Crystal	Symmetry	Case	Method	Remark	Result
CdZn₄Se₄Te	Cm	neutral lithium interstitial defect (Liᵢ), 30-atom cell, from the pure elements	HSE06 hybrid DFT	doubtful: it includes the strain energy of another functional's geometry	formation energy 0.5 eV
HfZrSe₃Te	P3̄m1	-	rVV10	-	density of states within about 0.4 eV of the Fermi level 0.256 states/eV per atom